Task: estimate the r2SCAN result for the (11-20) surface of CoPt2Cu (R3m) (4.0 Å film).
Answer: vacuum work function 4.7 eV